Simulation summary

At the HSE06 on r2SCAN geometries level, an In atom (bonded to 5 O at 2.08 to 2.18 Å) in amorphous InGaZnO4 of low density (4.75 g/cm³) (defect-free, quenched sample 8) (remark: such values missed their lab check, which had only other elements; a learned potential made the glass) shows a QCC C_Q for In-115 of -157 MHz.